compound & symmetry & system & theory & remark & formation enthalpy [eV] \\
\hline
MoS2Te2W & P-6m2, no. 187 & neutral Mo-site vacancy, pure-element reservoirs, 24-atom supercell & r2SCAN+rVV10 & doubtful: it includes the strain energy of another functional's geometry & 2.81 \\
AlGa2InO6 & R3, no. 146 & neutral antisite Al on the In sublattice, pure-element reservoirs, 40-atom supercell & MACE-MPA-0 (machine-learned potential) & - & -3.35 \\
ordered Ga0.5Al0.5Sb & P3m1, no. 156 & neutral He in an interstitial position, pure-element reservoirs, 36-atom supercell & r2SCAN & - & 0.42 \\
GaIn2P3 & P3m1, no. 156 & neutral antisite In on the Ga sublattice, pure-element reservoirs, 24-atom supercell & PBEsol & - & 0.23 \\
GaIn3P3Sb & R3m, no. 160 & neutral antisite Sb on the Ga sublattice, pure-element reservoirs, 32-atom supercell & LDA & - & 1.72 \\
Ag2La & Fd-3m, no. 227 & neutral antisite Ag on the La sublattice, Ag-rich environment, 24 atoms per supercell & PET-OMAD-S (machine-learned potential) & - & 0.03 \\
trigonal elemental selenium & P3_221, no. 154 & neutral H in an interstitial position, pure-element reservoirs, 27-atom supercell & LDA & doubtful: it includes the strain energy of another functional's geometry & 0.48 \\
SiGe5N8 & Pm & neutral Ge vacancy (site 1 of 5), 28-atom cell, from the pure elements & PET-OMat-S (machine-learned potential) & - & 8.87 \\